Simulation summary

Compound; Space group; System; Method; Remark; Result
Mg₂Cd₃S₄Te; I4̄m2, No. 119; point defect Cu_{Mg}, Cu doping level: 10%; r²SCAN; -; "lattice constant a 4.201 Å; lattice constant c 29.15 Å; mean distance from the doped site to its 4 nearest neighbours 2.344 Å; change in volume per atom -0.923 %"
RbSrCl3; Pnma; -; HISS; doubtful; hole mass (harmonic mean over directions) 1.687 m_e
Sc₄As₃Se; Pm3̄m, No. 221; neutral point defect Oᵢ, cell size N_atoms = 32; r²SCAN; -; density of states within about 0.4 eV of the Fermi level 0.194 states/eV per atom
TiCo₂Al₃; P4/mmm, No. 123; (1 1 0) surface, film 6.0 angstroms in thickness; HSE; -; computed band gap 0.00 eV
ZrFe₄Si₂; P4₂/mnm, No. 136; (0 0 1) surface, film 7.3 angstroms in thickness; PBEsol+DMFT; -; "largest lasting moment of a d shell in the paramagnet 2.052 μB; largest instantaneous moment of a d shell 2.477 μB"
Zr₅Ti₃N₈; Cmm2, No. 35; neutral point defect V_{Zr} (site 4 of 4), cell size N_atoms = 32; r²SCAN+D3(BJ)-ATM; -; density of states within about 0.4 eV of the Fermi level 0.337 states/eV per atom
HfZr₃Pd₂; P4mm, No. 99; (1 1 0) surface, film 4.7 angstroms in thickness; GGA-PBEsol; -; work function 4.01 eV
Ti2NiAl; I4/mmm; neutral Al-on-Ni antisite, 32-atom cell, from the pure elements; PET-OMat-S (machine-learned potential); -; formation energy 0.64 eV
Ca₂MgAsSb; Cmc2₁, No. 36; -; MS0; -; computed smallest direct gap 1.524 eV
Na₅InS₄; P2₁/m, No. 11; (1 0 0) surface, film 13.4 angstroms in thickness; HISS; doubtful: it includes the strain energy of another functional's geometry; surface energy 0.42 J/m2
CaRhP; P213; (001) surface, 6.1 Å film; GGA-PBEsol; -; work function 3.59 eV
ZrV2Ga4; I4/mmm; (101) surface, 12.0 Å film; r²SCAN+D3(BJ)-ATM; -; surface energy 1.86 J/m2